[LDA] Mn5Si3-type Ti₅Si₃, aluminum replacing silicon (Al_Si), 1 out of 18 (remark: doubtful: it includes the strain energy of another functional's geometry): substitution energy = 1.6 eV
[r2SCAN] Sr₅As₃H (space group P6₃/mcm), sulfur replacing arsenic (S_As), 1 out of 12: substitution energy = -0.2 eV